Calculated properties

| crystal | functional | work function φ [eV] |
|---|---|---|
| Mo(110) under 1.5% of biaxial compression | r2SCAN+rVV10 | 4.82 |